We ran r2SCAN on interstitial Li at the 90° Shockley partial in Si (Fd-3m) (Burgers vector 1/6⟨112⟩, line along ⟨110⟩, glide plane (111), core structure: glide set, with the double-period reconstruction, one defect per 15.4 Å of line) (remark: this method missed its lab check) and found that its defect–dislocation interaction energy at defect charge q = +1, with attraction counted as positive is 0.33 eV.
When yttrium on the aluminum site at the undissociated basal-plane screw dislocation in AlN (P6₃mc) (Burgers vector 1/3⟨11-20⟩, line along ⟨11-20⟩, core structure: shuffle set, in the middle of a six-membered ring, one defect per 12.4 Å of line) is calculated with dielectric-dependent r2SCAN hybrid on r2SCAN geometries (remark: the same calculation in r2SCAN missed its lab check in Si), the defect–dislocation interaction energy at defect charge q = 0, with attraction counted as positive is 2.17 eV.
When substitutional Cu on the Si site at the C core of the basal 90° Shockley partial dislocation in SiC (P6₃mc) (4H polytype, Burgers vector 1/3⟨1-100⟩, line along ⟨11-20⟩, glide plane (0001), core structure: glide set, with the single-period reconstruction, one defect per 12.3 Å of line) is calculated with r2SCAN (remark: this method missed its lab check in Si), the binding energy to the dislocation (positive = attractive) at a Fermi level 0.51 eV above the VBM is 1.48 eV and the binding energy to the dislocation (positive = attractive) at a Fermi level 2.07 eV above the VBM is 0.99 eV.
When Se_P at the P core of the 30° Shockley partial dislocation in InP (F4̄3m) (Burgers vector 1/6⟨112⟩, line along ⟨110⟩, glide plane (111), core structure: glide set, with its core atoms paired along the line, one defect per 16.7 Å of line) is calculated with HSE06 on r2SCAN geometries (remark: the same calculation in r2SCAN missed its lab check in Si; only the best place tried, as it's hardly bound or is repelled; includes the potential of a charged line, which depends on the cell), the defect–dislocation interaction energy at defect charge q = +1, with attraction counted as positive is -0.04 eV.
We ran HSE06 on r2SCAN geometries on Se substituting for As at the Ga core of a 90° Shockley partial in GaAs (F4̄3m) (Burgers vector 1/6⟨112⟩, line along ⟨110⟩, glide plane (111), core structure: glide set, with the double-period reconstruction, one defect per 16.0 Å of line) (remark: the same calculation in r2SCAN missed its lab check in Si; includes the potential of a charged line, which depends on the cell) and found that its defect–dislocation interaction energy at defect charge q = +1, with attraction counted as positive is 0.57 eV.
When substitutional Zr on the Al site at the 1/2⟨110⟩ edge dislocation in Al (Fm3̄m) (dislocation with b = 1/2⟨110⟩ lying along ⟨112⟩ in the (111) slip plane, defect–image distance 9.8 Å along the line) is calculated with r2SCAN on PBEsol geometries (remark: this method missed its lab check), the dislocation binding energy E_b (E_b > 0 means attraction) is 0.40 eV.
When substitutional S on the Ta site at the 1/2⟨111⟩ edge dislocation in Ta (Im3̄m) (dislocation with b = 1/2⟨111⟩ lying along ⟨112⟩ in the (110) slip plane, defect–image distance 8.0 Å along the line) is calculated with RPBE on PBEsol geometries (remark: the same calculation in r2SCAN missed its lab check), the dislocation binding energy E_b (E_b > 0 means attraction) is 1.49 eV.
When Li interstitial at the 30° Shockley partial dislocation in C (Fd3̄m) (Burgers vector 1/6⟨112⟩, line along ⟨110⟩, glide plane (111), core structure: glide set, with its core atoms paired along the line, one defect per 10.1 Å of line) is calculated with dielectric-dependent r2SCAN hybrid on r2SCAN geometries (remark: the same calculation in r2SCAN missed its lab check in Si), the defect–dislocation interaction energy at defect charge q = +1, with attraction counted as positive is 2.81 eV.
When Ge-site Ti at a perfect (undissociated) screw dislocation in Ge (Fd3̄m) (Burgers vector 1/2⟨110⟩, line along ⟨110⟩, core structure: glide set, reconstructed with a double period, one defect per 16.1 Å of line) is calculated with r2SCAN (remark: this method missed its lab check in Si; the clean core has a lower form, which was corrected for; the clean dislocation would itself be charged), the defect–dislocation binding energy (>0 attractive), Fermi level 48% up the band gap, core charge -1, bulk charge 0 is 1.14 eV.